PBEsol+DMFT gives a neutral hydrogen interstitial in FeSrBaO₄ (No. 63) (28-atom cell) a largest persistent d-electron local moment in the paramagnet of 4.405 Bohr magnetons and a largest instantaneous d-electron local moment of 4.470 Bohr magnetons.

PBEsol+DMFT gives a CuPd₆Fe₂(0 0 1) slab (No. 69) (11.6 Å film) a largest persistent d-electron local moment in the paramagnet of 3.037 Bohr magnetons and a largest instantaneous d-electron local moment of 3.125 Bohr magnetons.

PBEsol+DMFT predicts that IrTiSi (No. 62) has a largest persistent d-electron local moment in the paramagnet of 0.173 Bohr magnetons and a largest instantaneous d-electron local moment of 1.605 Bohr magnetons.

PBEsol+DMFT gives a RhSr₂BaO₅(1 0 0) slab (No. 71) (3.8 Å film) a largest persistent d-electron local moment in the paramagnet of 0.812 Bohr magnetons and a largest instantaneous d-electron local moment of 1.426 Bohr magnetons.

PBEsol+DMFT predicts that a NiZr₂Si₂(0 1 0) slab (No. 12) (3.9 Å film) has a largest persistent d-electron local moment in the paramagnet of 0.045 Bohr magnetons, a largest instantaneous d-electron local moment of 1.010 Bohr magnetons and a quasiparticle mass renormalization of 1.063.

PBEsol+DMFT predicts that an aluminum-on-indium substitution in antiperovskite InTi₃N (1 in 8) has a largest persistent d-electron local moment in the paramagnet of 0.246 Bohr magnetons and a largest instantaneous d-electron local moment of 1.614 Bohr magnetons.

PBEsol+DMFT gives a PdCoSi(1 0 0) slab (No. 129) (3.5 Å film) a largest persistent d-electron local moment in the paramagnet of 0.789 Bohr magnetons, a largest instantaneous d-electron local moment of 1.526 Bohr magnetons and a quasiparticle mass renormalization of 2.587.

PBEsol+DMFT predicts that a gold-on-titanium substitution in Cu3Au-type Pt₃Ti (25% Au) has a largest persistent d-electron local moment in the paramagnet of 0.000 Bohr magnetons and a largest instantaneous d-electron local moment of 1.551 Bohr magnetons.

PBEsol+DMFT gives a slab cut parallel to the (101) plane of Co₂Fe₆N (about 8 Å thick (on the ordered crystal's own axes), with Ni for the outermost Co) a largest persistent d-electron local moment in the paramagnet of 2.236 Bohr magnetons and a largest instantaneous d-electron local moment of 2.592 Bohr magnetons.

PBEsol+DMFT gives a neutral oxygen vacancy (site 2 of 3) in AgRhP₂O₈ (No. 12) (36-atom cell) a largest persistent d-electron local moment in the paramagnet of 0.052 Bohr magnetons and a largest instantaneous d-electron local moment of 1.097 Bohr magnetons.

PBEsol+DMFT predicts that a nanosheet of rhombohedral chromic iodide (2 layers) has a largest persistent d-electron local moment in the paramagnet of 3.370 Bohr magnetons and a largest instantaneous d-electron local moment of 3.552 Bohr magnetons.

PBEsol+DMFT gives Ti substituting for Ga (site 2 of 2) in beta-Ga2Se3 (Cc) (1 in 12) a largest persistent d-electron local moment in the paramagnet of 0.976 Bohr magnetons and a largest instantaneous d-electron local moment of 1.528 Bohr magnetons.

PBEsol+DMFT predicts that W₃V₄ (No. 12) has a largest persistent d-electron local moment in the paramagnet of 0.220 Bohr magnetons, a largest instantaneous d-electron local moment of 1.842 Bohr magnetons and a quasiparticle mass renormalization of 1.175.

PBEsol+DMFT predicts that Ba2CuZnO4 (P4/mmm) has a largest persistent d-electron local moment in the paramagnet of 0.550 Bohr magnetons and a largest instantaneous d-electron local moment of 0.871 Bohr magnetons.

PBEsol+DMFT predicts that a palladium-on-silicon substitution in B20 nickel monosilicide (No. 198) (1 in 16) has a largest persistent d-electron local moment in the paramagnet of 0.035 Bohr magnetons and a largest instantaneous d-electron local moment of 0.972 Bohr magnetons.

PBEsol+DMFT predicts that VTi₂ZrS₈ (No. 2) has a largest persistent d-electron local moment in the paramagnet of 1.038 Bohr magnetons and a largest instantaneous d-electron local moment of 1.957 Bohr magnetons.

PBEsol+DMFT predicts that a CuAu₂Ti(1 1 0) slab (No. 123) (8.4 Å film) has a largest persistent d-electron local moment in the paramagnet of 0.784 Bohr magnetons, a largest instantaneous d-electron local moment of 1.777 Bohr magnetons and a quasiparticle mass renormalization of 1.633.

PBEsol+DMFT gives a niobium-on-tantalum substitution (site 2 of 2) in Ta₂ZrHfSe₈ (No. 8) (1 in 4) a largest persistent d-electron local moment in the paramagnet of 0.307 Bohr magnetons and a largest instantaneous d-electron local moment of 1.729 Bohr magnetons.

PBEsol+DMFT gives Ir₃Co₅Ti₈ (No. 139) a largest persistent d-electron local moment in the paramagnet of 0.768 Bohr magnetons, a largest instantaneous d-electron local moment of 1.606 Bohr magnetons and a quasiparticle mass renormalization of 1.965.

PBEsol+DMFT predicts that Co₆Fe₅Si (No. 71) has a largest persistent d-electron local moment in the paramagnet of 2.393 Bohr magnetons and a largest instantaneous d-electron local moment of 2.656 Bohr magnetons.

PBEsol+DMFT gives an AlRhIrMg(1 1 0) slab (No. 216) (4.3 Å film) a largest persistent d-electron local moment in the paramagnet of 0.132 Bohr magnetons, a largest instantaneous d-electron local moment of 1.085 Bohr magnetons and a quasiparticle mass renormalization of 1.101.

PBEsol+DMFT predicts that a silicon-on-carbon substitution (next to 2 Cr, 3 Ta and 1 Ti) in Ta₃CrTi₂C₆ (No. 2) (1 in 12) has a largest persistent d-electron local moment in the paramagnet of 0.177 Bohr magnetons and a largest instantaneous d-electron local moment of 1.862 Bohr magnetons.

PBEsol+DMFT gives the (001) surface of MnSbTe (P21/c) (8.9 Å film) a largest persistent d-electron local moment in the paramagnet of 3.264 Bohr magnetons and a largest instantaneous d-electron local moment of 3.456 Bohr magnetons.

PBEsol+DMFT predicts that PtCo₇La₂Si₂ (No. 12) has a largest persistent d-electron local moment in the paramagnet of 0.514 Bohr magnetons, a largest instantaneous d-electron local moment of 1.507 Bohr magnetons and a quasiparticle mass renormalization of 1.829.